First-principles data

Task: estimate the HSE06 on r2SCAN geometries result for an O atom (bonded to 1 In and 2 Ga; 3.17 Å from the defect) at an O vacancy (charge +2; the missing O was bonded to 2 Ga; nearest metals Ga at 2.2 Å, Ga at 2.7 Å, Ga at 2.9 Å, In at 3.4 Å and In at 3.5 Å) in amorphous In-Ga-O with In:Ga = 1:2 (remark: such values missed their lab check; a learned potential made the glass).
Answer: ¹⁷O NMR quadrupolar coupling parameter C_Q 5.26 MHz

Q: What does r2SCAN on HSE06 geometries give for the N-N pair (N_O–N_O) in HfSiO4 (#141) (charge -1, spin 1/2, about C1 symmetry, nucleus: N with 1 Si at 1.65 Å and 2 Hf at 2.03 to 2.19 Å, part of the defect, 2.74 Å from the atom with the most spin) (remark: this charge is never the stable one; in a test radical the isotropic part was over 25% off the all-electron value)?
A: The isotropic hyperfine parameter A_iso of ¹⁴N is 15.8 MHz and the ¹⁴N dipolar HFCC A_dip (A∥ = A_iso + 2A_dip) is 8.97 MHz.

Q: What does HSE06 give for a near-interface oxygen interstitial in SiO2/4H-SiC(1-100) (bonded to 1 C + 1 Si at q = +1 and to 2 Si at q = -2, 4H-SiC, 0.0 Å from interface 2) (remark: one site in one model; its rebonding leaves an atom further out short of a bond; its depth differs with its charge; this method missed its lab check)?
A: The effective correlation energy U_eff at charge state 0 is 3.22 eV.

Q: What does HSE06 give for an Y-for-Si substitution in zincblende SiGe (#216) (an ordered alloy, charge 0, spin 1/2, about Cs symmetry, nucleus: Si with 4 Ge at 2.38 to 2.41 Å, 5.28 Å from the atom with the most spin, mean of 2 alike) (remark: sensitive to the k-mesh; the isotropic part lacks core polarization)?
A: The ²⁹Si A-tensor principal component of least magnitude is -4.23 MHz, the intermediate-magnitude principal value of the ²⁹Si hyperfine tensor is -4.52 MHz and the ²⁹Si HF tensor principal value Aii (largest in magnitude) is -5.94 MHz.

Q: What does r2SCAN give for a Zn atom (bonded to 4 O; 3.94 Å from the defect) at interstitial H (charge -1; as a hydroxyl; nearest metals Zn at 2.7 Å, In at 2.7 Å, Zn at 2.8 Å, Zn at 3.1 Å and Zn at 3.1 Å) in amorphous In-Zn-O with In:Zn = 1:2 (remark: such values missed their lab check; a learned potential made the glass; it may ionize in a larger cell; metals trap two of the electrons, and in HSE06 such forms are almost never as stable as charge +1; includes a lasting rearrangement of the glass)?
A: The electric quadrupole interaction constant C_Q(⁶⁷Zn) is -13.1 MHz and the ηQ is 0.20.

Q: What does r2SCAN give for substitutional F at the O site in a-InGaZnO with In:Ga:Zn = 1:3:6 (charge state +1, F⁻ ion bound to Ga (1.91 Å), Zn (2.02 Å) and Zn (2.41 Å)) (remark: a learned potential made the glass)?
A: The highest local vibrational mode frequency of the defect (harmonic, frozen host) is 437 cm^-1 and the net atomic charge of that F from Bader analysis is -0.80 e.

Q: What does DD-r2SCAN give for the vacancy-S pair (v_Si–S_Si) in Si (lowest formation energy configuration for each q)?
A: The algebraically smallest eigenvalue of Pij, the elastic dipole tensor, in the -1 charge state with EF at the valence-band edge (positive if the crystal expands) is -19.8 eV, the elastic dipole tensor, middle principal component, q = -1, EF at VBM, positive if the defect expands the lattice is -8.8 eV and the P1 in the -1 charge state for EF = Ev (elastic dipole principal values ordered P1 ≥ P2 ≥ P3, positive for dilatation of the crystal) is -4.9 eV.

Q: What does r2SCAN with HSE06 band edges give for a Cd-for-Al substitution in GaAl3P4 (#215) (ordered alloy, at the chemical-potential limit that minimizes the defect formation energy, μ_Cd = -0.07 eV and μ_Al = -1.23 eV referenced to the elements) (remark: not converged with the cell's size; not checked against measurements)?
A: The E_form at the VBM (q = 0) is 1.41 eV.

Task: estimate the LAK on r2SCAN geometries result for an O atom (neighbours Ga at 1.88 Å (which has 4 O), Ga at 1.92 Å (3 O), Ga at 2.04 Å (5 O); 3.17 Å from the defect) at an O vacancy holding one H (charge 0; as H on metal; the missing O was bonded to 1 Ga and 2 Zn; nearest metals Zn at 1.6 Å, Ga at 1.9 Å, Zn at 1.9 Å, Ga at 3.3 Å and Ga at 3.4 Å) in amorphous Ga-Zn oxide (Ga:Zn = 1:1) (remark: not checked against measurements; a learned potential made the glass; this form is never the stable one in HSE06).
Answer: Fermi contact coupling A_iso of ¹⁷O -44.6 MHz, smallest-magnitude principal value of the ¹⁷O hyperfine tensor -34.6 MHz, intermediate-magnitude principal value of the ¹⁷O hyperfine tensor -34.8 MHz and largest-magnitude principal component of the oxygen-17 hyperfine interaction -64.5 MHz

Task: estimate the HISS result for interstitial oxygen near the Al2O3/Si(001) heterointerface (0.5 Å into the amorphous Al2O3 from interface 2, the lower (001) face of Si against Al2O3, bonded to 2 Si at charge 0, bonded to 3 Al at charge -2, Fermi level at the VBM of Si, against O2 molecules) (remark: one site in one model; includes a wider rearrangement of the stack; the defect moves or rebonds away from this site; not converged with the cell's size; its depth differs with its charge; not checked against measurements).
Answer: ΔEf, charge state -2 -0.63 eV

Q: What does r2SCAN on HSE06 geometries give for Ti on Si's site next to interstitial N in 4H-SiC (P63mc) (4H polytype, charge 0, spin 1/2, on the quasi-cubic site of Si, about Cs symmetry, nucleus: Si with 1 N at 1.67 Å and 3 C at 1.85 to 1.86 Å, 1.67 Å from the atom with the most spin) (remark: the isotropic part lacks core polarization)?
A: The isotropic hyperfine interaction with the ²⁹Si nucleus is 20.6 MHz and the ²⁹Si anisotropic hyperfine parameter b (with A∥ = a + 2b) is 0.30 MHz.

Task: estimate the HSE06 on r2SCAN+rVV10 geometries result for AlN:As (wurtzite, 8.33% of anion sites substituted) (stress: 0, cell: Al48N44As4, polarization switching: homogeneous, path: via layered hexagonal) (remark: not checked against measurements).
Answer: energy barrier for polarization reversal 361.3 meV per formula unit